DFT results

When a gallium-on-zinc substitution in TiFe₄Zn [F4̄3m, no. 216] (sublattice concentration 1/4) is calculated with r2SCAN+rVV10 (remark: doubtful), the D(E) averaged from about 0.4 eV below to about 0.4 eV above EF is 0.752 states/eV per atom, the spin polarization near EF is -35.73 %, the net spin magnetic moment per cell is 28.72 Bohr magnetons and the maximum local spin moment is 2.332 Bohr magnetons.
We ran PBEsol+SOC on YbNi₄Au [F4̄3m, no. 216] (remark: doubtful; 4f moments left out) and found that its D(E) averaged from about 0.4 eV below to about 0.4 eV above EF is 1.326 states/eV per atom and its maximum local spin moment is 0.000 Bohr magnetons.
When a sulfur-on-oxygen substitution (site 8 of 9) in Ba₂Ru₇O₁₈ [P1̄, no. 2] (sublattice concentration 1/18) is calculated with r2SCAN+D3(BJ)-ATM (remark: doubtful), the D(E) averaged from about 0.4 eV below to about 0.4 eV above EF is 0.358 states/eV per atom, the spin polarization near EF is -18.79 %, the net spin magnetic moment per cell is 2.311 Bohr magnetons and the maximum local spin moment is 1.341 Bohr magnetons.
When InPd₄Bi₃ [Imm2, no. 44] is calculated with PBEsol, the D(E) averaged from about 0.4 eV below to about 0.4 eV above EF is 0.503 states/eV per atom, the arithmetic mean of the Voigt and Reuss shear moduli is 24.75 GPa, the VRH-averaged elastic modulus E is 68.85 GPa, the highest phonon frequency at q = 0 for the cell used in the calculation is 195.6 cm-1, the νH is 0.391 and the longitudinal wave velocity of the polycrystalline aggregate is 3.499 km s⁻¹.
We ran HSE06 on Ba substituting for Sr in SrCu2O3 [Pmmn] (1 in 8) and found that its D(E) averaged from about 0.4 eV below to about 0.4 eV above EF is 0.232 states/eV per atom.
We ran BEEF-vdW on Ni substituting for Co in TaCo2Al [Fm-3m] (1 in 16) and found that its D(E) averaged from about 0.4 eV below to about 0.4 eV above EF is 0.494 states/eV per atom, its spin polarization near EF is 5.32 %, its net spin magnetic moment per cell is 14.48 Bohr magnetons and its maximum local spin moment is 1.042 Bohr magnetons.
When Mg₂CuAl [P4mm, no. 99] is calculated with PBEsol, the D(E) averaged from about 0.4 eV below to about 0.4 eV above EF is 0.356 states/eV per atom.
When monoclinic V₆C₅ [C2/m, no. 12] is calculated with PBEsol, the D(E) averaged from about 0.4 eV below to about 0.4 eV above EF is 0.466 states/eV per atom.
We ran r2SCAN on Hf substituting for Zr (site 2 of 3) in Zr2S3 [R-3] (1 in 16) and found that its D(E) averaged from about 0.4 eV below to about 0.4 eV above EF is 0.412 states/eV per atom.
When Se substituting for Te in Pd2MnTe4 [I41/amd] (1 in 16) is calculated with HSE06, the D(E) averaged from about 0.4 eV below to about 0.4 eV above EF is 0.484 states/eV per atom, the spin polarization near EF is -12.72 %, the net spin magnetic moment per cell is 13.53 Bohr magnetons and the maximum local spin moment is 4.079 Bohr magnetons.
When Y₁₈AgPd₁₁Cu₆ [P31m, no. 157] is calculated with r2SCAN+SOC, the D(E) averaged from about 0.4 eV below to about 0.4 eV above EF is 0.629 states/eV per atom.
When an yttrium-on-vanadium substitution in CV₂ [P3̄m1, no. 164] (sublattice concentration 1/18) is calculated with PBEsol, the D(E) averaged from about 0.4 eV below to about 0.4 eV above EF is 0.688 states/eV per atom.